r²SCAN+rVV10 gives the band of the O-H stretch of weakly hydrogen-bonded OH bonded to Si (the higher in wavenumber of 2 such; 2 modes per cell) at the reacting site before the step O-H* + Hf(MeCp)2Me(OMe) → O-Hf(MeCp)2(OMe)* + CH4 on α-cristobalite SiO2(101) surface with 4.9 single silanol groups per nm² (1.6 nm² cell) (remark: such values missed their lab check in r2SCAN+rVV10; rough for a hydrogen-bonded group) an anharmonic wavenumber (Morse estimate) of 3582 cm-1.

r²SCAN+rVV10 gives the band of the less bonded N-H stretch of hydrogen-bonded NH2 bonded to Al (one mode per cell) at the reacting site after the step N-H* + HfCl4 → N-HfCl3* + HCl on AlN(10-10), with one NH2 on each top Al and one H on each top N (0.9 nm² cell) (remark: noisy force constants; the product may have lower forms; rough for a hydrogen-bonded group) an anharmonic wavenumber (Morse estimate) of 3413 cm-1.